{"formula": "CsFeS2", "sg": "Immm", "xc": "r2SCAN meta-GGA", "density [g/cc]": 3.54, "E_hull (compound itself excluded from the hull) [meV atom⁻¹]": -72, "atomization energy per atom [eV per atom]": 3.91, "experiment": "density 3.64 g/cm³ (X-ray density, X-ray diffraction)"}
{"formula": "TlIF6", "sg": "R-3m", "xc": "DD-r2SCANH with spin-orbit coupling", "difference between the lowest direct and fundamental band gaps (E_dir − Eg) in DD-r2SCANH [eV]": 0.26}
{"formula": "Sr2CuTiO5", "sg": "P4/mmm", "xc": "r2SCAN meta-GGA", "formation energy from the elements [eV per atom]": -2.75}
{"formula": "Ta5WTe2", "sg": "P4mm", "case": "compare: mixture", "xc": "LDA against the same mixture", "LDA energy relative to the mixture of competing phases [meV atom⁻¹]": 40}